{"compound": "low-density non-crystalline InGaZnO₄ (mass density 5.53 g/cm³)", "system": "O atom (neighbours Ga at 1.82 Å (which has 4 O), Ga at 1.84 Å (4 O), Zn at 1.97 Å (3 O); 2.66 Å from the defect) at an O vacancy (charge 0; the missing O was bonded to 2 Ga and 2 Zn; nearest metals Ga at 1.2 Å, Zn at 1.8 Å, Zn at 1.9 Å, Ga at 2.6 Å and Ga at 2.9 Å), convolved with a 1 eV broadening function, energies calibrated on the observed peak of ZnO", "method": "r2SCAN with a full core hole", "remark": "such values missed their lab check; a learned potential made the glass", "O K-edge absorption onset at a cross section of 0.25 Mb [eV]": 532.77, "center of mass of the O K-edge XAS spectrum between 528 and 548 eV [eV]": 538.73, "position of the 1st of 2 absorption peaks at the O K edge [eV]": 534.5, "O K-edge absorption peak energy (2nd of 2 peaks) [eV]": 537.4}
{"compound": "non-crystalline Ga₂O₃", "system": "O atom (neighbours Ga at 1.79 Å (which has 4 O), Ga at 1.87 Å (5 O), Ga at 1.99 Å (6 O)), non-defective cell, melt-quench realization 6, spectrum broadened by 1 eV, photon energies calibrated using the experimental ZnO peak", "method": "LAK with a full core hole on r2SCAN geometries", "remark": "such values missed their lab check; a learned potential made the glass", "O K-edge absorption onset at a cross section of 0.25 Mb [eV]": 532.77, "center of mass of the O K-edge XAS spectrum between 528 and 548 eV [eV]": 539.05, "position of the 1st of 2 absorption peaks at the O K edge [eV]": 534.5, "O K-edge absorption peak energy (2nd of 2 peaks) [eV]": 539.9}
{"compound": "amorphous Ga-Zn-O with Ga:Zn = 1:2", "system": "O atom (neighbours Ga at 1.83 Å (which has 4 O), Zn at 1.99 Å (4 O), Zn at 2.12 Å (4 O), Zn at 2.13 Å (5 O)), non-defective cell, melt-quench realization 2, spectrum broadened by 1 eV, photon energies calibrated using the experimental ZnO peak", "method": "LAK with a full core hole on r2SCAN geometries", "remark": "such values missed their lab check; a learned potential made the glass", "O K-edge absorption onset at a cross section of 0.25 Mb [eV]": 532.06, "center of mass of the O K-edge XAS spectrum between 528 and 548 eV [eV]": 538.64, "position of the 1st of 3 absorption peaks at the O K edge [eV]": 534.1, "O K-edge absorption peak energy (2nd of 3 peaks) [eV]": 537.4, "O K-edge XANES peak position (peak 3 of 3) [eV]": 543.1}
{"compound": "a-In–Ga–Zn–O with cation ratio In:Ga:Zn = 2:3:1", "system": "O atom (neighbours Ga at 1.83 Å (which has 4 O), Ga at 1.99 Å (5 O), In at 2.18 Å (6 O)), non-defective cell, melt-quench realization 7, spectrum broadened by 1 eV, photon energies calibrated using the experimental ZnO peak", "method": "LAK with a full core hole on r2SCAN geometries", "remark": "such values missed their lab check; a learned potential made the glass", "O K-edge absorption onset at a cross section of 0.25 Mb [eV]": 532.00, "center of mass of the O K-edge XAS spectrum between 528 and 548 eV [eV]": 538.73, "position of the 1st of 4 absorption peaks at the O K edge [eV]": 533.5, "O K-edge absorption peak energy (2nd of 4 peaks) [eV]": 538.5, "O K-edge XANES peak position (peak 3 of 4) [eV]": 540.1, "O K-edge XANES peak energy (peak 4 of 4) [eV]": 546.3}
{"compound": "amorphous In-Zn-O with In:Zn = 1:2", "system": "O atom (neighbours Zn at 1.95 Å (which has 4 O), Zn at 2.00 Å (4 O), In at 2.06 Å (6 O), In at 2.31 Å (5 O)), non-defective cell, melt-quench realization 1, spectrum broadened by 1 eV, photon energies calibrated using the experimental ZnO peak", "method": "r2SCAN with a full core hole", "remark": "such values missed their lab check; a learned potential made the glass", "O K-edge absorption onset at a cross section of 0.25 Mb [eV]": 531.45, "center of mass of the O K-edge XAS spectrum between 528 and 548 eV [eV]": 538.68, "position of the 1st of 2 absorption peaks at the O K edge [eV]": 533.0, "O K-edge absorption peak energy (2nd of 2 peaks) [eV]": 539.8}
{"compound": "amorphous In-Ga oxide (In:Ga = 1:2)", "system": "O atom (neighbours Ga at 1.88 Å (which has 5 O), Ga at 1.92 Å (5 O), In at 2.06 Å (5 O)), defect-free, quenched sample 8, 1 eV broadening, energy scale calibrated to ZnO's measured peak", "method": "r2SCAN with a full core hole", "remark": "such values missed their lab check; a learned potential made the glass", "O K-edge absorption onset at a cross section of 0.25 Mb [eV]": 532.36, "center of mass of the O K-edge XAS spectrum between 528 and 548 eV [eV]": 539.07, "position of the 1st of 3 absorption peaks at the O K edge [eV]": 534.5, "O K-edge absorption peak energy (2nd of 3 peaks) [eV]": 537.2, "O K-edge XANES peak position (peak 3 of 3) [eV]": 540.6}
{"compound": "amorphous In-Zn-O with In:Zn = 5:1", "system": "O atom (neighbours In at 2.03 Å (which has 6 O), In at 2.04 Å (5 O), In at 2.10 Å (5 O)), non-defective cell, melt-quench realization 3, spectrum broadened by 1 eV, photon energies calibrated using the experimental ZnO peak", "method": "r2SCAN with a full core hole", "remark": "such values missed their lab check; a learned potential made the glass", "O K-edge absorption onset at a cross section of 0.25 Mb [eV]": 531.49, "center of mass of the O K-edge XAS spectrum between 528 and 548 eV [eV]": 538.47, "position of the 1st of 3 absorption peaks at the O K edge [eV]": 536.2, "O K-edge absorption peak energy (2nd of 3 peaks) [eV]": 537.7, "O K-edge XANES peak position (peak 3 of 3) [eV]": 546.6}
{"compound": "amorphous In-Zn-O with In:Zn = 1:5", "system": "O atom (neighbours Zn at 1.99 Å (which has 4 O), Zn at 2.02 Å (4 O), Zn at 2.02 Å (4 O), In at 2.21 Å (5 O); 2.44 Å from the defect) at an O vacancy (charge +2; the missing O was bonded to 2 In and 2 Zn; nearest metals Zn at 2.0 Å, In at 2.4 Å, Zn at 2.6 Å, In at 2.9 Å and Zn at 3.3 Å), convolved with a 1 eV broadening function, energies calibrated on the observed peak of ZnO", "method": "r2SCAN with a full core hole", "remark": "such values missed their lab check; a learned potential made the glass", "O K-edge absorption onset at a cross section of 0.25 Mb [eV]": 531.15, "center of mass of the O K-edge XAS spectrum between 528 and 548 eV [eV]": 538.55, "position of the 1st of 4 absorption peaks at the O K edge [eV]": 532.1, "O K-edge absorption peak energy (2nd of 4 peaks) [eV]": 534.7, "O K-edge XANES peak position (peak 3 of 4) [eV]": 539.2, "O K-edge XANES peak energy (peak 4 of 4) [eV]": 546.5}